With HSE06 with spin–orbit coupling, we obtain for hole-type charge carriers in P2TeSe6 [R3] a peak thermoelectric power factor per relaxation time at 300 K of 13 ×10¹⁰ W/(m K² s), a peak thermoelectric power factor per relaxation time at 600 K of 30 ×10¹⁰ W/(m K² s) and a peak thermoelectric power factor per relaxation time at 900 K of 37 ×10¹⁰ W/(m K² s).
Calculations on negative charge carriers (e⁻) in LiGeBO4 [I-4] with r²SCAN with spin–orbit coupling yield a peak thermoelectric power factor per relaxation time at 300 K of 3.1 ×10¹⁰ W/(m K² s), a peak thermoelectric power factor per relaxation time at 600 K of 8.6 ×10¹⁰ W/(m K² s) and a peak thermoelectric power factor per relaxation time at 900 K of 15 ×10¹⁰ W/(m K² s).
Calculations on negative charge carriers (e⁻) in Cs2HgSe2 [Pbam] with r²SCAN with spin–orbit coupling yield a (S²σ/τ)_max at T = 300 K subject to abs(S) ≥ 100 μV/K of 3.4 ×10¹⁰ W/(m K² s) and a (S²σ/τ)_max at T = 600 K subject to abs(S) ≥ 100 μV/K of 14 ×10¹⁰ W/(m K² s).
With r²SCAN with spin–orbit coupling, we obtain for negative charge carriers (e⁻) in silica (SiO2) [Cmc2_1] a peak thermoelectric power factor per relaxation time at 300 K of 3.2 ×10¹⁰ W/(m K² s), a peak thermoelectric power factor per relaxation time at 600 K of 8.5 ×10¹⁰ W/(m K² s) and a peak thermoelectric power factor per relaxation time at 900 K of 13 ×10¹⁰ W/(m K² s).
Calculations on electrons in chalcopyrite CuGaTe2 [I-42d] with r²SCAN with spin–orbit coupling (remark: The undoped crystal's own electrons and holes change the coefficient by 10 μV/K or more up to 10¹⁸ per cm³ at 900 K, and the second set's often at heavier doping and lower temperature too. Those values hang on the gap, and on giving electrons and holes the same relaxation time. r2SCAN usually makes a gap too narrow. HSE06 gives these bands a gap of 1.18 eV) yield a (S²σ/τ)_max at T = 300 K subject to abs(S) ≥ 100 μV/K of 8.7 ×10¹⁰ W/(m K² s).
Calculations on hole-type charge carriers in lanthanum indate (LaInO3) [Imma] with r²SCAN with spin–orbit coupling yield a peak thermoelectric power factor per relaxation time at 300 K of 18 ×10¹⁰ W/(m K² s), a peak thermoelectric power factor per relaxation time at 600 K of 48 ×10¹⁰ W/(m K² s) and a peak thermoelectric power factor per relaxation time at 900 K of 62 ×10¹⁰ W/(m K² s).
Calculations on hole-type charge carriers in Cs2GeSe4 [C2/m] with HSE06 with spin–orbit coupling yield a peak thermoelectric power factor per relaxation time at 300 K of 8.7 ×10¹⁰ W/(m K² s), a peak thermoelectric power factor per relaxation time at 600 K of 16 ×10¹⁰ W/(m K² s) and a peak thermoelectric power factor per relaxation time at 900 K of 19 ×10¹⁰ W/(m K² s).
Calculations on hole-type charge carriers in IrGeP [Pmn2_1] with HSE06 with spin–orbit coupling yield a (S²σ/τ)_max at T = 300 K subject to abs(S) ≥ 100 μV/K of 9.4 ×10¹⁰ W/(m K² s).
With r²SCAN with spin–orbit coupling, we obtain for electrons in BaPtF [R-3m] (remark: The undoped crystal's own electrons and holes change the coefficient by 10 μV/K or more up to 10¹⁸ per cm³ at 600 K and up to 10¹⁹ at 900 K, and the second set's often at heavier doping and lower temperature too. Those values hang on the gap, and on giving electrons and holes the same relaxation time. r2SCAN usually makes a gap too narrow. HSE06 gives these bands a gap of 0.75 eV) a (S²σ/τ)_max at T = 600 K subject to abs(S) ≥ 100 μV/K of 6.8 ×10¹⁰ W/(m K² s) and a (S²σ/τ)_max at T = 900 K subject to abs(S) ≥ 100 μV/K of 13 ×10¹⁰ W/(m K² s).
Calculations on hole-type charge carriers in BaGaAlS4 [P4/nbm] with r²SCAN with spin–orbit coupling yield a peak thermoelectric power factor per relaxation time at 300 K of 12 ×10¹⁰ W/(m K² s), a peak thermoelectric power factor per relaxation time at 600 K of 24 ×10¹⁰ W/(m K² s) and a peak thermoelectric power factor per relaxation time at 900 K of 31 ×10¹⁰ W/(m K² s).
With HSE06 with spin–orbit coupling, we obtain for electrons in BaTiF6 [R-3m] (remark: The electrons are so heavy that they may hop rather than move in bands, which the calculation assumes) a peak thermoelectric power factor per relaxation time at 300 K of 8.5 ×10¹⁰ W/(m K² s), a peak thermoelectric power factor per relaxation time at 600 K of 5.7 ×10¹⁰ W/(m K² s) and a peak thermoelectric power factor per relaxation time at 900 K of 3.9 ×10¹⁰ W/(m K² s).
Calculations on negative charge carriers (e⁻) in CsAs4F13 [I-4] with r²SCAN with spin–orbit coupling yield a peak thermoelectric power factor per relaxation time at 300 K of 8.5 ×10¹⁰ W/(m K² s), a peak thermoelectric power factor per relaxation time at 600 K of 12 ×10¹⁰ W/(m K² s) and a peak thermoelectric power factor per relaxation time at 900 K of 11 ×10¹⁰ W/(m K² s).
With HSE06 with spin–orbit coupling, we obtain for hole-type charge carriers in GeSi2As3 [C2/m] a peak thermoelectric power factor per relaxation time at 300 K of 10 ×10¹⁰ W/(m K² s), a peak thermoelectric power factor per relaxation time at 600 K of 18 ×10¹⁰ W/(m K² s) and a peak thermoelectric power factor per relaxation time at 900 K of 24 ×10¹⁰ W/(m K² s).
With HSE06 with spin–orbit coupling, we obtain for hole-type charge carriers in PtSnS [Pca2_1] a peak thermoelectric power factor per relaxation time at 300 K of 21 ×10¹⁰ W/(m K² s), a peak thermoelectric power factor per relaxation time at 600 K of 50 ×10¹⁰ W/(m K² s) and a peak thermoelectric power factor per relaxation time at 900 K of 70 ×10¹⁰ W/(m K² s).
Calculations on negative charge carriers (e⁻) in LaTeF [P6_3/mmc] with HSE06 with spin–orbit coupling yield a peak thermoelectric power factor per relaxation time at 300 K of 2.2 ×10¹⁰ W/(m K² s), a peak thermoelectric power factor per relaxation time at 600 K of 6.0 ×10¹⁰ W/(m K² s) and a peak thermoelectric power factor per relaxation time at 900 K of 15 ×10¹⁰ W/(m K² s).
With r²SCAN with spin–orbit coupling, we obtain for hole-type charge carriers in ZnInGaSe4 [I-4] a peak thermoelectric power factor per relaxation time at 300 K of 8.8 ×10¹⁰ W/(m K² s), a peak thermoelectric power factor per relaxation time at 600 K of 31 ×10¹⁰ W/(m K² s) and a peak thermoelectric power factor per relaxation time at 900 K of 58 ×10¹⁰ W/(m K² s).